Calculated properties

beta-yttrium disilicate (C2/m, #12), +1.5% biaxial strain in the (100) plane, other dimensions held; M05-2X; calculated minimum direct energy gap: 9.477 eV